We ran PBEsol on r2SCAN geometries on the recoil ejection of I from the surface of I-modified (100) Si (2×1 reconstruction, starting termination of one H per dimer atom, 5.1 I-for-H substitutions per nm²) (topmost I, bonded to 1 surface Si atom, initial velocity along the outward normal, 1.18 nm² supercell, T = 0 K) (remark: the same calculation in r2SCAN missed its lab check on differences between elements' cohesive energies) and found that its unrelaxed removal energy of neutral I (all atoms fixed) is 3.18 eV.

When Mo diffusing by the vacancy mechanism in Ni2Al3 (P-3m1) (replacing nickel, with a nickel-site vacancy as its partner) is calculated with optB86b-vdW on r2SCAN geometries (remark: the same calculation in r2SCAN missed its lab check; an upper bound), the activation energy of diffusion at a fixed vacancy concentration is 1.51 eV.

When solid Fe(C7H5Cl2)(C5H5) (C7H5Cl2 has SMILES ClC(Cl)=C[c-]1cccc1) (molecular crystal, space group P21/c, 4 formula units per primitive cell) is calculated with rev-vdW-DF2 (remark: this method missed its lab check on differences between like compounds), the ΔE_ZPE (gas minus crystal) is -3.0 kJ/mol.

When an O atom (bonded to 2 In and 2 Zn at 1.93 to 2.27 Å) in a-InGaZnO (In:Ga:Zn = 5:1:6) (undefected host, quenched structure no. 7) is calculated with HSE06 on r2SCAN geometries (remark: such values missed their lab check; a learned potential made the glass), the electric quadrupole coupling constant C_Q of the O-17 nucleus is 2.13 MHz.